DFT results

| formula | system | method | remark | ΔE_IS relative to a lone neutral passivated DB and HCl gas [eV] | TS energy vs. isolated neutral passivated site + HCl(g) [eV] | energy of the final state with respect to the neutral passivated site alone and a free HCl molecule [eV] | reaction energy at infinite separation of reactants and products [eV] |
|---|---|---|---|---|---|---|---|
| SiO2/Si(001) interface (model 3) | Si dangling bond (backed by three Si, a centre of the Pb family) near the interface, 0.9 Å into the Si from interface 1, total charge 0, reaction: Si-H + HCl → Si-Cl + H2 | RPBE | one path at one site in one model; not checked against measurements | 1.28 | 2.09 | 0.50 | -0.15 |